Computed values

formula & space group & theory & result \\
\hline
tetragonal CuNbSi$_{2}$(112) slab & P4/nmm & RPBE & adsorption energy of CO by RPBE -1.29 eV \\
tetragonal Rh$_{2}$LiSi$_{2}$(100) slab & P4/mbm & DFT-PBEsol & work function 3.7 eV \\